{"formula": "gaseous CH2ClCH2Cl⁻", "case": "doublet, in loosely held pieces, anion of: 1,2-dichloroethane", "xc": "ωB97X-D3(BJ)", "lowest net atomic charge on Cl from Hirshfeld population analysis [e]": -0.75, "highest q_Hirshfeld among the Cl atoms [e]": -0.21, "min. Hirshfeld spin on one Cl atom": 0.09, "maximum Hirshfeld spin population on a single Cl atom": 0.12}